Mo(CO)6 adsorbed on the Mo(111) surface by optB88-vdW//rev-vdW-DF2 (remark: the same calculation in rev-vdW-DF2 missed its lab check on binding energies) → free energy of adsorption with harmonic vibrational contributions at 200 °C and 10 Pa -2.63 eV, free energy of adsorption with harmonic vibrational contributions at 300 °C and 10 Pa -2.30 eV, free energy of adsorption with harmonic vibrational contributions at 400 °C and 10 Pa -1.97 eV
SiI3CH3 surface species on tetragonal MoSi2(110) with Mo and Si in the outermost layer by r²SCAN+rVV10//rev-vdW-DF2 (remark: the same calculation in rev-vdW-DF2 missed its lab check on binding energies) → free energy of adsorption with harmonic vibrational contributions at 200 °C and 10 Pa -1.42 eV, free energy of adsorption with harmonic vibrational contributions at 300 °C and 10 Pa -1.14 eV, free energy of adsorption with harmonic vibrational contributions at 400 °C and 10 Pa -0.86 eV
SiCl3I adsorbed on Ni-terminated δ-Ni2Si(100) (axes b < a < c) by optB88-vdW//rev-vdW-DF2 (remark: the same calculation in rev-vdW-DF2 missed its lab check on binding energies) → free energy of adsorption with harmonic vibrational contributions at 200 °C and 10 Pa -0.03 eV, free energy of adsorption with harmonic vibrational contributions at 300 °C and 10 Pa 0.23 eV, free energy of adsorption with harmonic vibrational contributions at 400 °C and 10 Pa 0.49 eV
PF3 adsorbed on the Rh(211) surface by r²SCAN+rVV10//rev-vdW-DF2 (remark: the same calculation in rev-vdW-DF2 missed its lab check on binding energies; the slab's lower magnetic state isn't used) → free energy of adsorption with harmonic vibrational contributions at 200 °C and 10 Pa -1.01 eV, free energy of adsorption with harmonic vibrational contributions at 300 °C and 10 Pa -0.76 eV, free energy of adsorption with harmonic vibrational contributions at 400 °C and 10 Pa -0.52 eV
Co(Me-amd)2 adsorbed on Co/Si-terminated CoSi(100), Me-amd: N,N'-dimethylacetamidinate by rev-vdW-DF2 (remark: this method missed its lab check on binding energies) → free energy of adsorption with harmonic vibrational contributions at 200 °C and 10 Pa -2.88 eV, free energy of adsorption with harmonic vibrational contributions at 300 °C and 10 Pa -2.49 eV, free energy of adsorption with harmonic vibrational contributions at 400 °C and 10 Pa -2.09 eV
Ti(N(CH3)2)2Cl2 adsorbed on Al-terminated Al3Ti(110) by r²SCAN+rVV10//rev-vdW-DF2 (remark: the same calculation in rev-vdW-DF2 missed its lab check on binding energies) → free energy of adsorption with harmonic vibrational contributions at 200 °C and 10 Pa -0.53 eV, free energy of adsorption with harmonic vibrational contributions at 300 °C and 10 Pa -0.18 eV, free energy of adsorption with harmonic vibrational contributions at 400 °C and 10 Pa 0.18 eV
SiO adsorbed on Ir(211) by rev-vdW-DF2 (remark: this method missed its lab check on binding energies) → free energy of adsorption with harmonic vibrational contributions at 200 °C and 10 Pa -2.71 eV, free energy of adsorption with harmonic vibrational contributions at 300 °C and 10 Pa -2.46 eV, free energy of adsorption with harmonic vibrational contributions at 400 °C and 10 Pa -2.21 eV
SiClF3* on TiSi2(131) (C54 phase, Si/Ti termination, cell with a < b < c) by rev-vdW-DF2 (remark: this method missed its lab check on binding energies) → free energy of adsorption with harmonic vibrational contributions at 200 °C and 10 Pa 0.60 eV, free energy of adsorption with harmonic vibrational contributions at 300 °C and 10 Pa 0.84 eV, free energy of adsorption with harmonic vibrational contributions at 400 °C and 10 Pa 1.07 eV